Calculated properties

| formula | space group | system | functional | remark | result |
|---|---|---|---|---|---|
| WZrSeTe3 | P3m1 | - | GGA-PBE | - | DOS near EF (about ±0.2 eV) 0.329 states/eV per atom |
| Na-In compound Na3In | I4/mmm | at p = 6 GPa | GGA-PBEsol | - | unit cell dimension a 4.476 Å; cell parameter along the c axis 9.019 Å; density ρ 3.378 g/cm^3; mean nearest-neighbor separation 3.165 Å |
| SnGeTe2 | Cm | +3.6% shear strain between [001] and [010] | PW91 | - | elastic strain energy 3.776 meV atom⁻¹; σ_shear 1.099 GPa |
| WSSe | - | freestanding sheet, strained +1% along both in-plane axes | GFN1-xTB (tight binding) | - | elastic strain energy 2.451 meV atom⁻¹; average in-plane stress σ2D (+ tensile, − compressive) 1.260 N/m |
| Y2Fe2O3S3 | P-4m2 | - | GGA-PBEsol | - | mean atomic volume 14.9 Å³/atom |
| SrScB4C4 | P4/m | [110] axis strained by -3%, remaining dimensions unchanged | r²SCAN | - | calculated band gap Eg 0.00 eV |
| Al2PAs | P3m1 | - | GGA-PBEsol | without LO-TO splitting | highest Γ-point phonon frequency 412 cm-1 |
| In2SeS | P63mc | - | PBE+D3 | - | electron effective mass 0.11 m_0 |
| cobalt monogermanide | Pnma | - | RPBE | doubtful | DOS near EF (about ±0.4 eV) 0.765 states/eV per atom |
| monoclinic hafnium(IV) oxide | - | biaxially strained by -3% in the (001) plane | GGA-PBEsol | - | average in-plane stress (tensile positive) -13.26 GPa |
| tungsten rhenium oxide W2ReO9 | P-3m1 | biaxially strained by +2.4% in the (0001) plane | PET-MAD-S 1.6 (machine-learned potential) | - | mean atomic volume 13.8 Å³/atom |
| cadmium dibromide | - | freestanding sheet, fixed CdCl2 cell | GGA-PBEsol | without LO-TO splitting | highest Γ-point phonon frequency 197 cm-1 |